r²SCAN ΔSCF on r²SCAN+rVV10 geometries run on aminated monoclinic HfO2(001), with 3.8 bridging NH2 and 3.8 bridging OH per nm², surface Hf atom (bonded to 5 O and N, and to F of the adsorbate; 1.2 Å below the adsorbate-free surface's top heavy atom) beside reacted HF (split into F (on Hf) and H (on N)), coverage 0.95 per nm² (remark: its lab check passed, but had no case like this; the surface is metastable, as it has a lower form; other products may be lower; less sure for a transition metal in a compound) finished: Hf 4f7/2 binding energy shift relative to the substrate peak = 0.08 eV, Hf 4f7/2 XPS shift due to initial-state effects, measured from the substrate's own peak = -0.15 eV, screening component of the substrate-referenced hafnium 4f7/2 binding-energy shift = 0.23 eV